DFT results

- low-density amorphous InGaZnO4 (5.24 g/cm³), O atom (bonded to 1 In and 2 Zn; to 1 In and 3 Zn without the defect; 3.65 Å from the defect) at interstitial H (charge +1; as a hydroxyl; nearest metals Zn at 2.7 Å, Zn at 2.7 Å, Zn at 2.7 Å, Zn at 3.5 Å and In at 3.8 Å): LAK on r²SCAN geometries (remark: such values missed their lab check; a learned potential made the glass) ¹⁷O quadrupolar coupling constant C_Q 3.82 MHz